monoclinic RuGe (space group C2/m, no. 12) (-2% [001] uniaxial strain) was studied in DFT (PBEsol), where its density of states within about 0.2 eV of the Fermi level equals 0.692 states/eV per atom.
Within r2SCAN meta-GGA, tetragonal LuAsSb (space group P4/nmm, no. 129) (lattice fixed to that of CeAsSb) (remark: doubtful) is found to have a density of states within about 0.2 eV of the Fermi level of 0.661 states/eV per atom.
hexagonal Mo2VN (space group P63/mmc, no. 194) was studied in r2SCAN meta-GGA, where its density of states within about 0.2 eV of the Fermi level equals 0.761 states/eV per atom.
Within mBEEF, antiperovskite Sc3InN (space group Pm-3m, no. 221) is found to have a density of states within about 0.2 eV of the Fermi level of 0.496 states/eV per atom.
Within HISS, tetragonal WPd4 (space group I4/m, no. 87) is found to have a density of states within about 0.2 eV of the Fermi level of 0.484 states/eV per atom.
UPSe (space group P4/nmm) was studied in BEEF-vdW, where its density of states within about 0.2 eV of the Fermi level equals 1.434 states/eV per atom, its spin polarisation near the Fermi level equals 87.28 % and its largest spin moment on one atom equals 2.323 μB. In the lab, it shows an ordered moment of 1.4 μB (ZrSiS type, for U).
orthorhombic KAsNb2O6 (space group Amm2, no. 38) (under 6 GPa pressure) was studied in TPSS, where its density of states within about 0.2 eV of the Fermi level equals 0.394 states/eV per atom.
Within DFT (PBEsol), hexagonal Y8Pd (space group P-62m, no. 189) ((0001) plane strained biaxially by -0.8%) is found to have a density of states within about 0.2 eV of the Fermi level of 1.244 states/eV per atom, an energy relative to the unstrained cell of 0.893 meV/atom and a mean in-plane stress, positive in tension of -0.682 GPa.